Simulation summary

With r2SCAN, we obtain for tetragonal Cu2 Ni1 Zn1 [P4/mmm, No. 123] a ΔH$_{f}$ of -0.12 eV atom⁻¹. Calculations on Zn2TeS [I-42d] with r2SCAN yield a ΔH$_{f}$ of -0.74 eV atom⁻¹. Calculations on tetragonal In3 Zr1 [I4/mmm, No. 139] with r2SCAN yield a ΔH$_{f}$ of -0.33 eV atom⁻¹. Calculations on tetragonal As32 Be16 Ge15 V1 [P$\bar{4}$, No. 81] with r2SCANh yield a ΔH$_{f}$ of -0.25 eV atom⁻¹. Calculations on Ba17Ca9PdO27 [Cm] with PBE0 yield a ΔH$_{f}$ of -2.56 eV atom⁻¹. Calculations on Ba2LuSbO6 [Fm-3m] with HSE06 yield a ΔH$_{f}$ of -2.75 eV atom⁻¹. With r2SCAN, we obtain for rhombohedral Ca1 Cd1 Hf2 O6 [R3, No. 146] a ΔH$_{f}$ of -3.22 eV atom⁻¹. With r2SCAN+rVV10, we obtain for monoclinic Bi1 In3 Se1 [P2$_{1}$/m, No. 11] a ΔH$_{f}$ of -0.22 eV atom⁻¹. Calculations on monoclinic Al31 Au1 Bi16 Sb16 [C2, No. 5] with r2SCAN+rVV10 yield a ΔH$_{f}$ of -0.08 eV atom⁻¹. With r2SCAN, we obtain for trigonal Cs1 Cu3 S2 [P$\bar{3}$m1, No. 164] a ΔH$_{f}$ of -0.63 eV atom⁻¹. With r2SCAN, we obtain for monoclinic Co1 Cu1 S4 [P2$_{1}$/c, No. 14] a ΔH$_{f}$ of -0.31 eV atom⁻¹. Calculations on trigonal Cr3 Te8 Ti1 [P$\bar{3}$m1, No. 164] with r2SCAN+rVV10 yield a ΔH$_{f}$ of -0.47 eV atom⁻¹. Calculations on rhombohedral Cd1 Ga1 Sb1 Te1 [R3m, No. 160] with HSE06+D3 yield a ΔH$_{f}$ of -0.28 eV atom⁻¹. With HSE06, we obtain for Mg7TiV8O16 [P-1] a ΔH$_{f}$ of -2.62 eV atom⁻¹. Calculations on Bi2WO4(TeO3)2 [C2/c] with r2SCAN+rVV10 yield a ΔH$_{f}$ of -1.60 eV atom⁻¹. Calculations on monoclinic Ag2 Ga1 In1 O4 [P2/m, No. 10] with r2SCAN yield a ΔH$_{f}$ of -1.30 eV atom⁻¹. With r2SCAN0, we obtain for cubic Mg31 O32 Ti1 [Pm$\bar{3}$m, No. 221] a ΔH$_{f}$ of -3.00 eV atom⁻¹. With r2SCAN, we obtain for tetragonal As2 Mn1 Pd7 [I4/mmm, No. 139] a ΔH$_{f}$ of -0.41 eV atom⁻¹. Calculations on triclinic Mo1 Ni7 O16 [P$\bar{1}$, No. 2] with r2SCAN yield a ΔH$_{f}$ of -0.99 eV atom⁻¹. Calculations on tetragonal As8 In7 S32 Ti1 [I$\bar{4}$, No. 82] with r2SCAN+rVV10 yield a ΔH$_{f}$ of -0.34 eV atom⁻¹. Calculations on monoclinic F16 Ge7 [Cc, No. 9] with r2SCAN yield a ΔH$_{f}$ of -2.28 eV atom⁻¹. With r2SCAN, we obtain for tetragonal Bi2 Ca1 La2 [I4/mmm, No. 139] a ΔH$_{f}$ of -1.05 eV atom⁻¹. Calculations on monoclinic Al8 Fe3 [C2/c, No. 15] with r2SCAN yield a ΔH$_{f}$ of -0.22 eV atom⁻¹. With r2SCAN+rVV10, we obtain for AgNi(CN)4 [Cmcm] a ΔH$_{f}$ of 0.53 eV atom⁻¹.